Formula  System  Functional  Remark  Result
the gas-phase dissociative ionization e⁻ + C2F3 → C2F2⁺ + F + 2 e⁻  parent molecule: trifluorovinyl radical  CCSD(T)//ωB97X-D3(BJ)  not checked against measurements  thermochemical onset at 0 K 14.24 eV
amorphous Al$_{2}$O$_{3}$ film surface with an areal OH density of 7.2/nm²  reaction [C8H17S]* + Mo(CO)6 → [C8H17S]Mo(CO)5* + CO at a full inhibitor layer of 1-octanethiol (bound by OctSH + OH* → C8H17S* + H2O; 4.5 per nm²), less one molecule per cell,, supercell area 1.11 nm², p$_{gas}$ = 10 Pa  transition-state theory on ωB97M-V//r2SCAN+rVV10  not checked against measurements; an unconfirmed saddle; one patch of a glass that a learned potential made; the slab has a lower form; with estimated vibrations  log10(net TOF / s⁻¹) at 150 °C, without competing reactions -27.8; log10(net TOF / s⁻¹) at 250 °C, without competing reactions -22.6; log10(net TOF / s⁻¹) at 350 °C, without competing reactions -19.0